First-principles data

reaction Al(CH3CH(CH2)CH3)2(CH2CHCH2)* → Al(CH3CH(CH2)CH3)2* + CH2CHCH2* on Al/Ni-terminated NiAl(110) by harmonic transition-state theory on r²SCAN+rVV10//rev-vdW-DF2 (remark: the same calculation in rev-vdW-DF2 missed its lab check on barriers) => log10 of the forward rate coefficient in s⁻¹ at 200 °C 10.7, log10 of the forward rate coefficient in s⁻¹ at 300 °C 11.0, log10 of the forward rate coefficient in s⁻¹ at 400 °C 11.2, log10 kb (s⁻¹ per site, unit coverages) at 300 °C 7.7, log10 of the reactive sticking coefficient at 300 °C 0.0
H-transfer step from adsorbed Ir(CH2CHCH2) to the Ir(211) surface, Ir(CH2CHCH2)* → Ir(CH2CCH2)* + H* by harmonic transition-state theory on optB88-vdW//rev-vdW-DF2 (remark: the same calculation in rev-vdW-DF2 missed its lab check on barriers) => log10 of the forward rate coefficient in s⁻¹ at 200 °C 5.9, log10 of the forward rate coefficient in s⁻¹ at 300 °C 7.1, log10 of the forward rate coefficient in s⁻¹ at 400 °C 8.0, log10 kb (s⁻¹ per site, unit coverages) at 300 °C 5.2
splitting of adsorbed cyclo[CH(SiH)CHCHCHCH] into surface-bound Cp and SiH fragments on the PtSi(011) slab terminated by silicon (cell edges b < a < c) by harmonic transition-state theory on RPBE//rev-vdW-DF2 => log10 of the forward rate coefficient in s⁻¹ at 200 °C 6.3, log10 of the forward rate coefficient in s⁻¹ at 300 °C 7.7, log10 of the forward rate coefficient in s⁻¹ at 400 °C 8.6, log10 kb (s⁻¹ per site, unit coverages) at 300 °C 9.7
F-transfer step from adsorbed POF3 to the Rh(211) surface, POF3* → PF2O* + F* by harmonic transition-state theory on optB88-vdW//rev-vdW-DF2 (remark: the same calculation in rev-vdW-DF2 missed its lab check on barriers) => log10 of the forward rate coefficient in s⁻¹ at 200 °C 11.3, log10 of the forward rate coefficient in s⁻¹ at 300 °C 11.6, log10 of the forward rate coefficient in s⁻¹ at 400 °C 11.8, log10 kb (s⁻¹ per site, unit coverages) at 300 °C 2.0, log10 of the reactive sticking coefficient at 300 °C 0.0
surface reaction cyclo[CH(CH2CH3)CH2CH2CH2CH2](ads) → cyclo[C(CH2CH3)CH2CH2CH2CH2](ads) + H(ads) on IrSi(011) (Si termination, b < a < c setting) by harmonic transition-state theory on r²SCAN+rVV10//rev-vdW-DF2 (remark: the same calculation in rev-vdW-DF2 missed its lab check on barriers) => log10 of the forward rate coefficient in s⁻¹ at 200 °C 1.9, log10 of the forward rate coefficient in s⁻¹ at 300 °C 3.7, log10 of the forward rate coefficient in s⁻¹ at 400 °C 5.0, log10 kb (s⁻¹ per site, unit coverages) at 300 °C -1.5, log10 of the reactive sticking coefficient at 300 °C -6.7
reaction CCCCHO* + O* → CCCCO* + OH* on the Mo(110) surface by harmonic transition-state theory on rev-vdW-DF2 (remark: this method missed its lab check on barriers) => log10 of the forward reaction rate per site in s⁻¹ at unit coverages and 200 °C -7.1, log10 of the forward reaction rate per site in s⁻¹ at unit coverages and 300 °C -3.6, log10 of the forward reaction rate per site in s⁻¹ at unit coverages and 400 °C -1.0, log10 kb (s⁻¹ per site, unit coverages) at 300 °C 8.2
N(CH3)3* → CH3N(CH2)CH3* + H* on the Al-terminated Al3Ta(110) surface by harmonic transition-state theory on rev-vdW-DF2 (remark: this method missed its lab check on barriers) => log10 of the forward rate coefficient in s⁻¹ at 200 °C -1.8, log10 of the forward rate coefficient in s⁻¹ at 300 °C 0.8, log10 of the forward rate coefficient in s⁻¹ at 400 °C 2.5, log10 of the reactive sticking coefficient at 300 °C -7.2
reaction N2* → 2 N* on Si-terminated TiSi(210) (axes b < c < a) by harmonic transition-state theory on RPBE//rev-vdW-DF2 => log10 of the forward rate coefficient in s⁻¹ at 200 °C -2.5, log10 of the forward rate coefficient in s⁻¹ at 300 °C -0.1, log10 of the forward rate coefficient in s⁻¹ at 400 °C 1.6, log10 kb (s⁻¹ per site, unit coverages) at 300 °C -8.8, log10 of the reactive sticking coefficient at 300 °C -13.0
SiCl3* → SiCl2* + Cl* on the Si-terminated (10-11) surface of hexagonal MoSi2 by harmonic transition-state theory on optB88-vdW//rev-vdW-DF2 (remark: the same calculation in rev-vdW-DF2 missed its lab check on barriers; the saddle is mainly another motion than the bond's breaking) => log10 of the forward rate coefficient in s⁻¹ at 200 °C 8.6, log10 of the forward rate coefficient in s⁻¹ at 300 °C 9.3, log10 of the forward rate coefficient in s⁻¹ at 400 °C 9.7, log10 kb (s⁻¹ per site, unit coverages) at 300 °C 2.6
surface reaction Al(N(CH3)2)F(ads) → Al(N(CH3)2)(ads) + F(ads) on Al3Ti(110) with Al termination by harmonic transition-state theory on optB88-vdW//rev-vdW-DF2 (remark: the same calculation in rev-vdW-DF2 missed its lab check on barriers) => log10 of the forward rate coefficient in s⁻¹ at 200 °C 1.8, log10 of the forward rate coefficient in s⁻¹ at 300 °C 3.7, log10 of the forward rate coefficient in s⁻¹ at 400 °C 5.1, log10 kb (s⁻¹ per site, unit coverages) at 300 °C 12.0
the reaction AlH2I* → AlHI* + H* on Al/Sc-terminated Al3Sc(111) by harmonic transition-state theory on r²SCAN+rVV10//rev-vdW-DF2 (remark: the same calculation in rev-vdW-DF2 missed its lab check on barriers) => log10 of the forward rate coefficient in s⁻¹ at 200 °C 11.9, log10 of the forward rate coefficient in s⁻¹ at 300 °C 12.0, log10 of the forward rate coefficient in s⁻¹ at 400 °C 12.0, log10 kb (s⁻¹ per site, unit coverages) at 300 °C 8.4, log10 of the reactive sticking coefficient at 300 °C 0.0
Ta(NH)Cl5* dissociation to Ta(NH)Cl4* + Cl* over ε-TaN(10-11) with N termination by harmonic transition-state theory on r²SCAN+rVV10//rev-vdW-DF2 (remark: the same calculation in rev-vdW-DF2 missed its lab check on barriers) => log10 of the forward rate coefficient in s⁻¹ at 200 °C 12.0, log10 of the forward rate coefficient in s⁻¹ at 300 °C 12.1, log10 of the forward rate coefficient in s⁻¹ at 400 °C 12.1